DFT results

Rh in Fm-3m, cleavage through a sheet of Ag on Rh sites in the (111) plane, 4.0 Ag per nm² or 1 per 4 primitive cells of the plane, neutral cell, cut between atomic planes 2.19 Å apart, with Ag on the relaxed surface after cleaving; r²SCAN (remark: r2SCAN probably overstates the clean faces' magnetism); Bader charge of Ag 0.07 e; shortest Ag-Rh distance 2.717 Å; height of Ag above the outermost host atom 0.40 Å
extra Ag atom in PSG with P:Si = 1:8, charge state q = -1, lowest-energy site per supercell, averaged over supercells; r²SCAN (remark: the glass is a bond-switching model); Bader charge of Ag 0.55 e; net spin moment 0.0 μB
HfB2 in P6/mmm, Ag migration by the interstitial mechanism; r²SCAN; Bader charge of Ag (at the transition state) -0.55 e; magnetic moment of Ag (at the transition state) 0 μB; relaxation volume (at the transition state) 27.7 Å³; shortest Ag-B distance (at the transition state) 1.91 Å; shortest Ag-Hf distance (at the transition state) 2.22 Å
an extra Ag atom in amorphous Si2N2O, charge -1, mean over cells' lowest sites; r²SCAN (remark: a learned potential made the glass; the guest binds to a flaw of the glass in some cells); Bader charge of Ag 0.26 e; net spin moment 0.0 μB